First-principles data

An In atom (bonded to 5 O and 1 H; to 6 O without the defect; 2.19 Å from the defect) at an O vacancy holding one H (charge +1; as H on metal; the missing O was bonded to 4 In; nearest metals In at 2.0 Å, In at 2.3 Å, In at 2.5 Å, In at 2.7 Å and In at 3.6 Å) in amorphous In-Ga-Zn oxide (In:Ga:Zn = 2:1:1) was studied in LAK on r2SCAN geometries (remark: such values missed their lab check, which had only other elements; a learned potential made the glass), where its ¹¹⁵In C_Q equals 282 MHz.